Calculated properties

Crystal; Space group; System; Functional; Remark; Result
gallium antimonide (GaSb); F-43m; pure shear stress on the (110) plane in the [1-10] direction; HSE06 on r2SCAN geometries; on a coarse k-mesh that may miss the band edges; E_g at σ_max(r2SCAN) 0.00 eV
reaction HI* → H* + I* on Ru(0001) precovered with 2.9 tmm per nm²; -; 1.02 nm² cell, tmm: trimethylenemethane; RPBE//rev-vdW-DF2; not checked against measurements; reaction energy for separately adsorbed reactants and products -1.17 eV
cubic calcium fluoride; -; O_i center, lowest-energy structure on the migration pathway; PBEsol; "a rival form or path lies close; not checked against measurements"; "lowest principal value of the force dipole tensor at defect charge q = 0 (positive when it dilates the crystal) 3.2 eV; middle principal value of the elastic dipole tensor P_ij at q = 0 (positive = expands the crystal) 5.6 eV; highest principal component of the elastic dipole tensor, P_max (charge state 0, positive for expansion of the host) 5.6 eV"
monoclinic zirconia; -; Ni_Zr center, total magnetic moment 2 μB for q = -2 and 1 μB for q = -3; DD-r2SCAN; "the carrier changes its orbital on the way; one vibration describes it poorly; from an extrapolated curve; such barriers missed their lab check, and real ones can be far lower"; ΔE_b for e⁻ capture (Marcus), initial charge state -2 0.34 eV
a-HfO2-coated a-InGaZnO4; -; "O atom (bonded to 2 Zn at 1.90 Å and 1 In at 2.01 Å; 2.5 Å from the defect's centre; 0.3 Å into the amorphous InGaZnO4 from the interface) at an O vacancy (charge 0; 2.4 Å into the amorphous InGaZnO4 from the interface) in a stack"; PBEsol ΔSCF on HSE06 geometries; "atoms' shifts narrowly missed their lab check; one small model of the interface; includes a wider rearrangement of the stack; atoms move off their sites"; "O 1s BE shift (reference: mean peak position inside the amorphous InGaZnO4, defect absent) -0.50 eV; initial-state component of the O 1s binding-energy shift, referenced to the average peak position inside the pristine a-InGaZnO4 -0.39 eV; O 1s CLS, screening part (ref. mean line inside defect-free a-InGaZnO4) -0.11 eV"
a-InGaO (In:Ga = 1:2); -; "O atom (bonded to 3 In; 3.33 Å from the defect) at interstitial H (charge -1; as a hydroxyl; nearest metals Ga at 2.4 Å, Ga at 2.5 Å, Ga at 2.5 Å, In at 2.9 Å and Ga at 3.2 Å)"; HSE06 on r2SCAN geometries; "such values missed their lab check; a learned potential made the glass; metals trap two of the electrons, and in HSE06 such forms are almost never as stable as charge +1"; ¹⁷O quadrupolar coupling constant C_Q 6.17 MHz
homogeneous gas reaction RuOF4 + H2S → Ru(OH)(SH)F4 (addition route); -; -; transition-state theory with Eckart tunneling on r2SCAN-D4//ωB97X-D3(BJ); "not checked against measurements; spin-contaminated; needs a change of spin, so may be far slower; another path, which needs no crossing of spins, may set the rate; a far lower saddle may exist; may be far slower at low pressure"; "base-10 logarithm of the bimolecular rate constant in cm³ molecule⁻¹ s⁻¹ for the triplet path at 100 °C in the high-pressure limit -19.3; base-10 logarithm of the bimolecular rate constant in cm³ molecule⁻¹ s⁻¹ for the triplet path at 200 °C in the high-pressure limit -18.0; base-10 logarithm of the bimolecular rate constant in cm³ molecule⁻¹ s⁻¹ for the triplet path at 300 °C in the high-pressure limit -17.0; base-10 logarithm of the bimolecular rate constant in cm³ molecule⁻¹ s⁻¹ for the triplet path at 400 °C in the high-pressure limit -16.2"
Ge(100)-(2×1), with one H on each dimer atom; -; "O atom (in HO3; bonded to O, and to Ge of the surface) of reacted O3 (turned into HO3 (with H from the slab, on Ge)), coverage 0.78 per nm²"; HSE06 ΔSCF on r2SCAN+rVV10 geometries; "other products may be lower; less sure, as electrons probably drifted into a level that the hole pulls down"; O 1s BE (vs. E_vac of the adsorbate-free surface, one-point calibration to experiment) 536.56 eV
tantalum disilicide (TaSi2); P6_222; vacancy-assisted calcium migration, Si-site substitutional–vacancy pair, vacancy also on the Si site; PBEsol on r2SCAN geometries; the same calculation in r2SCAN missed its lab check; diffusion activation energy at constant vacancy concentration 0.63 eV
α-cristobalite SiO2(101) with 4.9 single silanols per nm²; -; "reaction O-WCl4* + AlEt3 → O-WEtCl3* + AlEt2Cl (ligand swap with a co-reactant; following O-H* + WCl5 → O-WCl4* + HCl; the grafted W is bonded to one O and one OH of the surface), 1.63 nm² cell"; r2SCAN+rVV10; not checked against measurements; "ΔE_ads before reaction (negative if bound) -1.32 eV; reaction energy ΔE, separated reactants → separated products -0.80 eV; reaction energy at the most stable site found, from separated reactants to separated products -0.91 eV; reaction energy ΔE, separated reactants → adsorbed products (before desorption) -2.09 eV; desorption energy of the gaseous product 1.30 eV"
zinc selenide (ZnSe); -; Fe_Zn center, charge-state-specific ground-state geometry; HSE06; not checked against measurements; isotropic elastic dipole in charge state +1 with the Fermi level at the VBM (positive for lattice expansion) 1.4 eV
β-silicon nitride; -; H_i–O_N complex, N site surrounded by 3 Si atoms averaging 1.74 Å away, m_tot(q = -2) = 0 μB, m_tot(q = -3) = 1 μB, q = -2 not in its ground-state configuration; DD-r2SCAN; "it has rearranged away from the named sites; one charge is never the lowest (negative U); the pair isn't bound at some charges; such barriers missed their lab check, and real ones can be far lower"; "classical e⁻ capture barrier (CCD curve crossing, q_initial = -2) 0.06 eV; ΔE_b for e⁻ capture (Marcus), initial charge state -2 0.05 eV"
monoclinic hafnium oxide; P2_1/c; O_i–Sn_Hf complex, charge -1, spin 1/2, about C1 symmetry, nucleus: Sn with 7 O at 2.03 to 2.29 Å, part of the defect, 3.62 Å from the atom with the most spin; r2SCAN on HSE06 geometries; this charge is never the stable one; net spin within the atom's Voronoi cell 0.000 electrons
clean Ir(111); -; band of the Ir-F stretch of F bonded to Ir (one mode per cell) at the reacting site before the step F* + H* → HF (earlier: HF dissociates at a bond to H), computational cell 1.0 nm² in area; r2SCAN+rVV10; such values missed their lab check in r2SCAN+rVV10; "band position (harmonic approximation) 539 1/cm; harmonic vibrational frequency upon H-to-D isotopic substitution 539 1/cm"
a-GaZnO (Ga:Zn = 1:2); -; Ga atom (bonded to 4 O at 1.78 to 1.89 Å), defect-free, melt-quenched sample 5; LAK on r2SCAN geometries; "such values missed their lab check; a learned potential made the glass"; ⁷¹Ga quadrupole coupling constant (C_Q) 25.7 MHz
vapor-phase conversion of IrH(PF3)3 into IrH2(SiH3)(PF3)3 via SiH4 oxidative addition; -; -; r2SCAN-D4//ωB97X-D3(BJ); the same calculation in ωB97M-V missed its lab check on transition metals' reaction enthalpies; enthalpy change of the reaction at 298 K -153.2 kJ mol⁻¹